Calculated properties

GaNi₂Zn (space group Pmm2), +1.5% uniaxial strain along [001] by PBE → longest center-to-vertex distance in the Ga coordination polyhedron 3.010 Å, average transverse strain -0.684 %
InGa3Al2N6 (space group Cm), -3% biaxial strain in the (010) plane by PBEsol → longest center-to-vertex distance in the Ga coordination polyhedron 1.955 Å, lattice strain perpendicular to the (010) planes 2.386 %
BiGaIn₂Sb₂ (space group Imm2), -3% uniaxial strain along [001] by PBEsol → longest center-to-vertex distance in the Ga coordination polyhedron 2.747 Å, average transverse strain 1.122 %
ordered In₀.₇₅Ga₀.₂₅Se (space group Cmmm), -1.5% uniaxial strain along [001] by r²SCAN → longest center-to-vertex distance in the Ga coordination polyhedron 2.974 Å, average transverse strain 0.525 %
GaInO₃ (space group Cm), +3% uniaxial strain along [001] by PBEsol → longest center-to-vertex distance in the Ga coordination polyhedron 2.104 Å, average transverse strain -1.259 %
LiGaS2 (space group P21), +2.4% uniaxial strain along [100] by PBEsol → longest center-to-vertex distance in the Ga coordination polyhedron 2.400 Å, average transverse strain -0.751 %
ordered Mn₂Ga₀.₅Al₀.₅B₂ (space group C2/m), +1% biaxial strain in the (010) plane by PBE → longest center-to-vertex distance in the Ga coordination polyhedron 2.925 Å, lattice strain perpendicular to the (010) planes -0.571 %
ordered Ga₀.₈₇₅Al₀.₁₂₅As (space group Cm), +1% biaxial strain in the (100) plane by PBE → longest center-to-vertex distance in the Ga coordination polyhedron 2.516 Å, lattice strain perpendicular to the (100) planes -0.455 %
ordered In₀.₂₅Ga₀.₇₅As₀.₅Sb₀.₅ (space group Pm), -2% biaxial strain in the (001) plane by PBE → longest center-to-vertex distance in the Ga coordination polyhedron 2.713 Å, lattice strain perpendicular to the (001) planes 1.070 %
ordered GaP₀.₂₅As₀.₂₅Sb₀.₅ (space group P1), +2.25% uniaxial strain along [100] by PBE → longest center-to-vertex distance in the Ga coordination polyhedron 2.727 Å, average transverse strain -0.477 %
Al₂GaN₃ (space group Immm), +2% biaxial strain in the (001) plane by PBE → longest center-to-vertex distance in the Ga coordination polyhedron 2.124 Å, lattice strain perpendicular to the (001) planes -0.587 %
ordered In₀.₅Ga₀.₅Te (space group I222), at 1 GPa by r²SCAN → longest center-to-vertex distance in the Ga coordination polyhedron 3.598 Å, volumetric strain -3.697 %
ordered In₀.₅Ga₀.₅P₀.₅Sb₀.₅ (space group Pm), -1.5% biaxial strain in the (001) plane by PBE → longest center-to-vertex distance in the Ga coordination polyhedron 2.668 Å, lattice strain perpendicular to the (001) planes 1.065 %
As₂Ga₃Sb (space group Imm2), -1.5% biaxial strain in the (001) plane by PBEsol → longest center-to-vertex distance in the Ga coordination polyhedron 2.623 Å, lattice strain perpendicular to the (001) planes 1.346 %
InGa3N4 (space group Pm), +1% uniaxial strain along [010] by PBE → longest center-to-vertex distance in the Ga coordination polyhedron 2.023 Å, average transverse strain -0.241 %
As₂Ga₂InP (space group Imm2), -2% biaxial strain in the (001) plane by PBEsol → longest center-to-vertex distance in the Ga coordination polyhedron 2.444 Å, lattice strain perpendicular to the (001) planes 1.895 %